Computed values

Crystal & Space group & System & Method & Remark & Result \\
\hline
stannite Cu$_{2}$HgS$_{4}$Sn & - & - & GGA-PBEsol & - & volume 21 Å³ per atom \\
C$_{2}$Ga$_{2}$MnTa$_{3}$ & P3m1, trigonal & - & r²SCAN & - & density of states within about 0.4 eV of the Fermi level 0.315 states/eV per atom; spin polarisation near the Fermi level -19.06 %; largest spin moment on one atom 3.038 μB \\
Ge$_{2}$Hf$_{2}$Pd(100) surface & P4/mbm, tetragonal & film thickness 6.5 Å & r²SCAN & - & mean distance to the nearest neighbour 2.603 Å; distance between the film's outermost nuclei 5.519 Å; shortest distance between two atoms 2.482 Å \\
MnNiSe2O8 & P-3m1 & neutral Se vacancy, 36-atom cell & r²SCAN+rVV10 & not the ground state; doubtful & net spin moment of the cell 15 μB \\
B$_{2}$Ba$_{3}$Rh$_{7}$ & C2/m, monoclinic & neutral B vacancy (V$_{\mathrm{B}}$), simulation box of 36 atoms & r²SCAN+D3(BJ)+SOC & - & density of states within about 0.4 eV of the Fermi level 0.859 states/eV per atom \\
Fe$_{4}$NbTi & F$\bar{4}$3m, cubic & Co-for-Fe substitution (Co$_{\mathrm{Fe}}$), 1/16 substitution & r²SCAN & doubtful & lattice constant a 6.849 Å; mean distance from the doped site to its 6 nearest neighbours 2.410 Å; change in volume per atom -0.304 % \\
DyAl3 & Pm-3m & - & GGA-PBEsol & - & volume 19 Å³ per atom \\
HfRu$_{3}$Sc$_{2}$ & P4/mmm, tetragonal & neutral Sc vacancy (V$_{\mathrm{Sc}}$), 24-atom cell, μ$_{i}$ = μ$_{i}$(pure element) & PET-MAD-S 1.6 (machine-learned potential) & - & formation energy 5.1 eV \\